At the DFT (PBEsol) level, a (110) slab of titanium iron antimonide TiFeSb (≈8 Å thick, Ti → Zn substitution at the outermost Ti sites) shows a mean distance to the nearest neighbour of 2.398 Å, a height between the outermost atoms of 6.338 Å and a distance from a replaced site to the nearest atom of the rest of the film of 2.398 Å.